Within transition-state theory on HSE06-D3(BJ)//r2SCAN+rVV10, the etch step (*Si)3Si(CH3) + H2O(g) + H2O(g) → (*Si)3Si(OH) + CH4(g) + H2O(g) (H2O replacing CH3, with a second H2O as the proton's relay) on Si(111), with one CH3 on each top Si atom (1.15 nm² cell) (remark: r2SCAN+rVV10 missed its lab check on barriers) is found to have a log₁₀[k(25 °C)/s⁻¹] for reaction from the adsorbed complex of -47.3, a log₁₀[k(250 °C)/s⁻¹] for reaction from the adsorbed complex of -23.6 and a log₁₀[k(600 °C)/s⁻¹] for reaction from the adsorbed complex of -11.1.
hexagonal Zr$_5$Sb$_3$As (space group No. 193) (r2SCAN lattice parameters and atomic positions) was studied in HSE06 + Boltzmann transport with a constant mean free path (remark: the same calculation in r2SCAN missed its lab check; a component's sign depends on the scattering that is assumed), where its normal Hall coefficient at 295 K (low field along a, negative for n-type conduction) equals -4.28 ×10⁻¹⁰ m³/C, its low-field ordinary Hall coefficient R$_H$ at 295 K for B ∥ c equals 2.25 ×10⁻¹⁰ m³/C and its directional mean of the ordinary Hall coefficient for ω$_{cτ}$ ≪ 1 at 295 K (R$_H$ < 0 for electrons) equals -2.11 ×10⁻¹⁰ m³/C.
splitting of chemisorbed SiBrI$_2$ into adsorbed SiI$_2$ and a bromine adatom on Si-terminated NbSi$_2$(10-12) was studied in harmonic transition-state theory on rev-vdW-DF2 (remark: this method missed its lab check on barriers), where its log10(k$_f$/s⁻¹) at 200 °C equals 9.6, its log10(k$_f$/s⁻¹) at 300 °C equals 10.1 and its log10(k$_f$/s⁻¹) at 400 °C equals 10.4.
the RhF$_6$/purge/SiHCl$_3$/purge/H$_2$/purge sequence for thermal RhSi ALD on MnP-structured RhSi(011) with Si termination (cell axes b < a < c) (doses: 10 Pa for 2 s then 100 Pa for 10 s then 100 Pa for 10 s, with 5 s purges) was studied in a mean-field microkinetic model on rev-vdW-DF2 (worse than guessing on published processes) (remark: this model missed its lab check; saturation is unsure, as dense layers rebuild the surface; self-limited growth, off the film's composition), where its net areal density of Rh atoms added per cycle at 200 °C equals 1.4 atoms/nm², its net areal density of Si atoms added per cycle at 200 °C equals 0.00 atoms/nm², its net areal density of Rh atoms added per cycle at 300 °C equals 2.3 atoms/nm², its net areal density of Si atoms added per cycle at 300 °C equals 0.00 atoms/nm², its net areal density of Rh atoms added per cycle at 400 °C equals 2.6 atoms/nm² and its net areal density of Si atoms added per cycle at 400 °C equals 0.00 atoms/nm².
Within HSE06 on r2SCAN geometries, an O atom (bonded to 2 Ga and 1 Zn; 3.78 Å from the defect) at an O vacancy holding two H (charge +2; as one H on metal and a hydroxyl; the missing O was bonded to 1 In and 3 Zn; nearest metals Zn at 1.9 Å, In at 1.9 Å, Zn at 2.0 Å, Zn at 3.1 Å and Zn at 3.2 Å) in low-density amorphous InGaZnO$_4$ (4.75 g/cm³) (remark: such values missed their lab check; a learned potential made the glass) is found to have a ¹⁷O quadrupolar coupling constant C_Q of 5.83 MHz.
the SiHOCH(CH$_2$N(CH$_3$)$_2$)(CH$_3$) adsorbate on Ni–Si-terminated NiSi(111) was studied in rev-vdW-DF2 (remark: the surface itself rearranges), where its smallest bond length between N of the adsorbate and Si of the surface equals 2.15 Å, its smallest bond length between O of the adsorbate and Si of the surface equals 1.85 Å, its smallest bond length between Si of the adsorbate and Ni of the surface equals 2.30 Å, its shortest Si(adsorbate)–Si(surface) bond length equals 2.35 Å, its C–C bond length in the adsorbate equals 1.52 Å and its max. C-N bond length (adsorbate) equals 1.50 Å.
the gas-phase dissociation AlClI⁺ → AlI + Cl⁺ was studied in ωB97M-V//ωB97X-D3(BJ) (remark: not checked against measurements), where its energy change on dissociation at 0 K equals 8.53 eV.
Within DFT-r2SCAN, antipolar orthorhombic (Pbca) Hf0.5Zr0.5O2 with Sc on 12.5% of the cation sites and Nb on 12.5% of the cation sites (stress-free, one quasi-random Hf12Zr12Sc4Nb4O64 cell) (remark: not checked against measurements) is found to have a shortest cell edge in the pseudocubic setting of 4.996 Å, a pseudocubic lattice parameter b$_{pc}$, with a$_{pc}$ ≤ b$_{pc}$ ≤ c$_{pc}$ of 5.060 Å and a longest pseudocubic lattice parameter of 5.224 Å.